## mixed-valence perovskite CsAuCl3
PBEsol results
remark: doubtful
⟨ε∞⟩: 12.76
zero-frequency electronic refractive index (directional average): 3.572

## Y2CdS4 thiospinel, under biaxial strain of +1% in the (001) plane, other dimensions fixed
PBEsol results
remark: doubtful
⟨ε∞⟩: 6.404
zero-frequency electronic refractive index (directional average): 2.531

## indium gallium phosphide InGa3P4 (No. 160), under biaxial strain of +3% in the (0001) plane, other dimensions fixed
PBEsol results
remark: doubtful
⟨ε∞⟩: 11.95
zero-frequency electronic refractive index (directional average): 3.457

## potassium bismuth niobium oxide K2BiNbO6 (No. 225), same cell size and shape as K2TaNbO6
PBE results
remark: doubtful
⟨ε∞⟩: 5.693
zero-frequency electronic refractive index (directional average): 2.386